DFT results

With r²SCAN with independent particles and HSE06's gap, at 420 nm, we obtain for Ba3 O8 Ta2 in R3̄m (gap: HSE06, wavelength: 420, thickness: 500) an index of refraction at λ = 420 nm (if hν is below the direct bandgap) of 1.938 and a birefringence at 420 nm (if below the direct band gap) of 0.021.